compound, case, functional, remark, result
hydroxylated (101) face of α-cristobalite SiO₂ with 4.9 OH nm⁻² present as single silanols, "band of the O-H stretch of OH bonded to Si (one mode per cell) at the reacting site after the step In-O-H* + HfCl4 → In-O-HfCl3* + HCl (earlier: InMe3 binds at O-H and loses Me as CH4, then H2O replaces the grafted group's Me with OH, releasing CH4 (twice)), cell area 1.6 nm²", DFT (PBEsol), "not checked against measurements; another conformer than in r2SCAN+rVV10; the product may have lower forms; rough, from few k-points", sum of the two in-plane components of the infrared intensity per cell 220 km/mol
"zinc-blende ZnS(110), with one H2S for each top Zn, a third of them split into SH and H", "band of the S-H stretch of SH bonded to Hf and Zn (2 modes per cell) at the reacting site after the step S-H* + HfCl4 → S-HfCl3* + HCl, 1.2 nm² cell", rev-vdW-DF2, not checked against measurements; the product may have lower forms, infrared intensity per cell for polarization perpendicular to the surface 0.3 km/mol
OH-terminated amorphous InGaZnO₄ (6.9 OH nm⁻²), "band of the bend of OH bonded to Ga and In (mixed with the bend of NH bonded to C and Si; the lower in wavenumber of 2 such; one mode per cell) at the reacting site before the step O-SiH2(NHtBu)* + H2O → O-SiH2(OH)* + tBuNH2 (earlier: SiH2(NHtBu)2 binds at O-H and loses NHtBu as tBuNH2), cell area 1.2 nm²", DFT (PBEsol), "not checked against measurements; one small patch, and a learned potential made the glass", infrared intensity per cell for polarization perpendicular to the surface 53 km/mol
clean Si(111)-2×2 with adatoms, "band of the umbrella of SnH3 bonded to Si (one mode per cell) at the reacting site after the step SnH4(g) → SnH3* + H* (at an adatom and the nearest rest atom (bare Si and bare Si)), 1.5 nm² cell", r²SCAN+rVV10, not checked against measurements; the product may have lower forms, infrared intensity per cell for polarization perpendicular to the surface 110 km/mol
clean Ir(111), "band of the skeletal bend at Ti bonded to three Ir and three N (one mode per cell) at the reacting site after the step Ti(NMe2)4 → Ti(NMe2)3* + NMe2*, cell area 1.0 nm²", DFT (PBEsol), not checked against measurements; the product may have lower forms, infrared intensity per cell for polarization perpendicular to the surface 0.0 km/mol
clean Al(111), "band of the Mo-F stretch of F bonded to Al and Mo (the 3rd highest in wavenumber of 3 such; one mode per cell) at the reacting site after the step MoF6 → MoF5* + F*, cell area 1.1 nm²", DFT (PBEsol), not checked against measurements; the product may have lower forms, infrared intensity per cell for polarization perpendicular to the surface 1.0 km/mol
β-Si₃N₄(0001) with 6.0 NH₂/nm² and 6.0 NH/nm², "band of the N-H stretch of hydrogen-bonded NH2 bonded to Si (the lower in wavenumber of 2 such; one mode per cell) at the reacting site before the step N-H* + N-Hf(NH2)3* → (N)2Hf(NH2)2* + NH3 (earlier: HfCl4 binds at N-H and loses Cl as HCl, then NH3 replaces the grafted group's Cl with NH2, releasing HCl (three times)), cell area 1.5 nm²", r²SCAN+rVV10, not checked against measurements, infrared intensity per cell for polarization perpendicular to the surface 100 km/mol
hydroxylated (1̄11)-oriented monoclinic HfO₂ surface with 2.3 × 10¹⁴ terminal and 2.3 × 10¹⁴ bridging OH per cm², "band of the rock of CH3 bonded to C (mixed with the twist of CH2 bonded to C and Ga; bend of OH bonded to Ga and Hf; 4 modes per cell) at the reacting site after the step O-H* + GaEt3 → O-GaEt2* + C2H6, cell area 1.3 nm²", rev-vdW-DF2, not checked against measurements; the product may have lower forms, infrared intensity per cell for polarization perpendicular to the surface 29 km/mol
hydroxyl-covered (0001) facet of hexagonal-phase La₂O₃ (10.0 OH/nm²), "band of the bend of OH bonded to three La (the 4th highest in wavenumber of 4 such; one mode per cell) at the reacting site after the step O-H* + O-HfCl3* → (O)2HfCl2* + HCl (earlier: HfCl4 binds at O-H and loses Cl as HCl), cell area 1.2 nm²", DFT (PBEsol), "not checked against measurements; one of several forms of this termination; the product may have lower forms; less sure, as it couples to atoms that were held; rough, from few k-points", sum of the two in-plane components of the infrared intensity per cell 180 km/mol
clean (0001) face of α-phase Al₂O₃, "band of the Mo-O stretch of O bonded to two Al and Mo (mixed with the skeletal bend at Al bonded to six O; one mode per cell) at the reacting site after the step MoF6 → MoF5* + F*, cell area 1.4 nm²", DFT (PBEsol), not checked against measurements; the product may have lower forms, infrared intensity per cell for polarization perpendicular to the surface 31 km/mol
clean Mo(110), "band of the skeletal bend at CH bonded to two C and three Mo (the 2nd highest in wavenumber of 5 such; 2 modes per cell) at the reacting site after the step Pt(MeCp)Me3 → Pt(MeCp)Me2* + Me*, cell area 1.1 nm²", rev-vdW-DF2, "not checked against measurements; other bonds also changed, which the equation doesn't show; the product may have lower forms", infrared intensity per cell for polarization perpendicular to the surface 2.1 km/mol
otherwise H-saturated 2×1 Si₀.₂₅Ge₀.₇₅(001) surface, "band of the wag of H bonded to B and Si (mixed with the motion of the slab's own bonds; twist of BH2 bonded to two Si; one mode per cell) at the reacting site after the step B2H6(g) → BH3* + BH3(g) (at the two atoms of one dimer (bare Si and bare Si)), cell area 2.5 nm²", rev-vdW-DF2, not checked against measurements; the product may have lower forms, infrared intensity per cell for polarization perpendicular to the surface 0.0 km/mol